Simulation summary

1. thermal ALD cycle Ru(Me-amd)2(CO)2 / purge / SiH(CH3)3 / purge for Ru on Ru(0001), doses: 10 Pa for 2 s then 100 Pa for 10 s, with 5 s purges, Me-amd: N,N'-dimethylacetamidinate: a mean-field microkinetic model on r2SCAN+rVV10//rev-vdW-DF2 (worse than guessing on published processes) (remark: this model missed its lab check; the model has no sink for the precursor's carbon, so any that stays limits growth; no growth of Ru, with solid C favoured; that may be false, as this functional puts deposition too far uphill) net number of Ru atoms deposited per unit area per cycle at 100 °C 0.00 atoms/nm², net number of Ru atoms deposited per unit area per cycle at 200 °C 0.00 atoms/nm², net number of Ru atoms deposited per unit area per cycle at 300 °C 0.00 atoms/nm², net number of Ru atoms deposited per unit area per cycle at 400 °C 0.00 atoms/nm²